Computed values

Task: estimate the r2SCAN+U result for RaCe2Mn2O7 (I4/mmm).
Answer: electrons per atom (filled shells, O 2p) 5.0 and band centre from the Fermi level (filled shells, O 2p) -3.96 eV

Q: What does r2SCAN give for K4OF2 (Pbam)?
A: The electrons per atom (filled shells, K 3p) is 6.0, the band centre from the valence band top (filled shells, K 3p) is -13.49 eV, the electrons per atom (filled shells, O 2p) is 5.4, the band centre from the valence band top (filled shells, O 2p) is -0.17 eV, the electrons per atom (filled shells, F 2p) is 5.8 and the band centre from the valence band top (filled shells, F 2p) is -4.21 eV.

Task: estimate the r2SCAN result for Sr3BiV3O12 (C2/m).
Answer: electrons per atom (filled shells, O 2p) 4.9 and band centre from the valence band top (filled shells, O 2p) -2.06 eV

Q: What does r2SCAN+rVV10 give for Ba2Ca4Bi3F2 (I4/mmm)?
A: The electrons per atom (filled shells, Ba 5p) is 6.0, the band centre from the Fermi level (filled shells, Ba 5p) is -14.59 eV, the electrons per atom (filled shells, Bi 6s) is 1.8, the band centre from the Fermi level (filled shells, Bi 6s) is -11.25 eV, the electrons per atom (filled shells, Bi 6p) is 4.9 and the band centre from the Fermi level (filled shells, Bi 6p) is -2.72 eV.

Task: estimate the r2SCAN result for BaCa3Pt (Pm-3m).
Answer: electrons per atom (filled shells, Ba 5p) 6.0, band centre from the Fermi level (filled shells, Ba 5p) -14.80 eV, electrons per atom (filled shells, Pt 5d) 9.6 and band centre from the Fermi level (filled shells, Pt 5d) -3.02 eV

Q: What does r2SCAN+rVV10 give for RbNaNbCl6 (P-31c)?
A: The electrons per atom (filled shells, Rb 4p) is 6.0, the band centre from the valence band top (filled shells, Rb 4p) is -10.77 eV, the electrons per atom (filled shells, Nb 4d) is 3.5, the electrons per atom (filled shells, Cl 3p) is 5.5 and the band centre from the valence band top (filled shells, Cl 3p) is -3.77 eV.

Q: What does r2SCAN+rVV10 give for Ba2ZnSbN (P2_1/m)?
A: The electrons per atom (filled shells, Sb 5p) is 4.7, the band centre from the valence band top (filled shells, Sb 5p) is -1.83 eV, the electrons per atom (filled shells, N 2p) is 4.7 and the band centre from the valence band top (filled shells, N 2p) is -1.65 eV.

Q: What does r2SCAN give for Au2SbSe (R-3m)?
A: The electrons per atom (filled shells, Se 4p) is 4.7 and the band centre from the Fermi level (filled shells, Se 4p) is -3.32 eV.

Task: estimate the r2SCAN result for SnSbO4 (I4_1md).
Answer: electrons per atom (filled shells, Sn 5s) 0.7, band centre from the Fermi level (filled shells, Sn 5s) -9.43 eV, electrons per atom (filled shells, Sn 5p) 0.9, band centre from the Fermi level (filled shells, Sn 5p) -7.01 eV, electrons per atom (filled shells, Sb 5s) 1.2 and band centre from the Fermi level (filled shells, Sb 5s) -8.72 eV

Q: What does r2SCAN+rVV10 give for PaHCl (R-3m)?
A: The electrons per atom (filled shells, Pa 6d) is 2.8, the band centre from the Fermi level (filled shells, Pa 6d) is -3.25 eV, the electrons per atom (filled shells, Pa 5f) is 1.6, the band centre from the Fermi level (filled shells, Pa 5f) is -1.23 eV, the electrons per atom (filled shells, H 1s) is 0.9 and the band centre from the Fermi level (filled shells, H 1s) is -5.20 eV.

Task: estimate the r2SCAN result for LaMg2MnN4 (Pmn21).
Answer: electrons per atom (filled shells, La 5d) 1.5, band centre from the valence band top (filled shells, La 5d) -3.29 eV, electrons per atom (filled shells, La 4f) 0.2, band centre from the valence band top (filled shells, La 4f) -2.38 eV, electrons per atom (filled shells, Mn 3d) 5.0 and band centre from the valence band top (filled shells, Mn 3d) -3.83 eV

Task: estimate the r2SCAN+U result for RbVF4·2H2O (C2/c).
Answer: electrons per atom (filled shells, H 1s) 0.3, band centre from the valence band top (filled shells, H 1s) -8.65 eV, electrons per atom (filled shells, F 2p) 5.7 and band centre from the valence band top (filled shells, F 2p) -4.47 eV

Q: What does r2SCAN+rVV10 give for BaAu2SiSe3S (P1)?
A: The electrons per atom (filled shells, Ba 5p) is 6.0, the band centre from the valence band top (filled shells, Ba 5p) is -13.63 eV, the electrons per atom (filled shells, Au 5d) is 9.6, the band centre from the valence band top (filled shells, Au 5d) is -3.70 eV, the electrons per atom (filled shells, Si 3p) is 2.3 and the electrons per atom (filled shells, Se 4p) is 4.7.

Q: What does r2SCAN+rVV10 give for C6H13N3O9S2 (P-1)?
A: The electrons per atom (filled shells, N 2p) is 4.0, the band centre from the valence band top (filled shells, N 2p) is -6.55 eV, the electrons per atom (filled shells, S 3p) is 1.3 and the band centre from the valence band top (filled shells, S 3p) is -5.93 eV.

Q: What does r2SCAN give for CsCuHfS3 (Cmcm)?
A: The electrons per atom (filled shells, Cs 5p) is 6.0, the band centre from the valence band top (filled shells, Cs 5p) is -8.90 eV, the electrons per atom (filled shells, Cu 3d) is 9.7, the band centre from the valence band top (filled shells, Cu 3d) is -2.36 eV, the electrons per atom (filled shells, Hf 5d) is 2.7 and the electrons per atom (filled shells, S 3p) is 4.9.

Task: estimate the r2SCAN result for Tl2CrPaS4 (P2/m).
Answer: electrons per atom (filled shells, Pa 5f) 1.8, band centre from the Fermi level (filled shells, Pa 5f) -1.89 eV, electrons per atom (filled shells, S 3p) 4.5 and band centre from the Fermi level (filled shells, S 3p) -3.88 eV